CrW3C2N2 in P-6m2 by optB86b-vdW => D(E) averaged from about 0.2 eV below to about 0.2 eV above E_F 0.371 states/eV per atom
tin in Cmcm, +3% biaxial strain parallel to (001) by LDA => D(E) averaged from about 0.4 eV below to about 0.4 eV above E_F 0.176 states/eV per atom
Ge2SeTe, two-dimensional (2D) nanosheet by N12-SX (remark: doubtful: it relaxed to a cell whose proportions differ from the given one's by over 8%) => valence band maximum below the vacuum level 4.36 eV
Ba2HgAs2 in Cmc21, -2.4% biaxial strain parallel to (001) by HSE06 => calculated band gap E_g 0.64 eV
MnFe3Te4 in P-42m by PBEsol => lowest zone-center optical phonon frequency (negative if imaginary) -34.04 1/cm
Zr2InSe4 in P2/m by PBEsol => calculated band gap E_g 0.00 eV
AuAg4 in I4/m by SevenNet-l3i5 (machine-learned potential) => lowest zone-center optical phonon frequency (negative if imaginary) 79.70 1/cm
Mg2Hf2Sc in I4/mmm by PBEsol => formation enthalpy 0.05 eV/atom
cubic Ba2BiTaO6, P = 2.5 GPa by revTPSS => harmonic mean of the directional hole effective masses 0.353 m_e
Hg2ZnSe2Te in I-4m2 by Stillinger-Weber (force field) (remark: without LO-TO splitting) => top zone-centre optical mode 301 1/cm
BeCN2 in I-42d, +1.5% biaxial strain parallel to (001) by mBEEF => harmonic mean of the directional hole effective masses 1.921 m_e, strain energy 0.940 meV/atom, ⟨σ_∥⟩ (tension positive) 1.758 GPa
MgLa2HfO6 in R-3, at the lattice parameters of MgLa2GeO6 by G0W0+BSE (remark: doubtful) => binding energy E_b of the lowest-energy direct exciton 0.606 eV, lowest bright exciton energy 6.525 eV, index of refraction at 589 nm (excitons included) 2.113
HfSnSe2Te2 in Cm, at the lattice parameters of HfTiSe2Te2 by LDA => D(E) averaged from about 0.2 eV below to about 0.2 eV above E_F 0.257 states/eV per atom
RbBeP in P63/mmc by PBEsol => formation enthalpy -0.37 eV/atom
In3Ga4Sb3As4 in R3m by PET-OMat-S (machine-learned potential) => C44 21.23 GPa, ν_VRH 0.273, theoretical Vickers hardness (H_v, empirical model) 3.723 GPa, speed of sound (longitudinal, polycrystalline) 3.874 km s⁻¹, polycrystalline transverse sound velocity 2.164 km s⁻¹, Debye temperature from elastic constants 233.4 K
Ba6SnO8 in Fm-3m by PBEsol => static dielectric constant 26.0